Computed values

Q: What does rev-vdW-DF2 give for the reaction RhCl(PF3)2* → RhCl(PF3)* + PF3* on Rh(100) (remark: it probably has a faster way to split)?
A: The Rh–P distance in the transition state, breaking bond is 3.25 Å, the magnitude of the TS imaginary frequency with the slab atoms held fixed is 25 cm^-1, the q<sub>Bader</sub>(ads) at the TS is -0.35 e and the zero-point energy correction to the forward activation energy is 0.00 eV.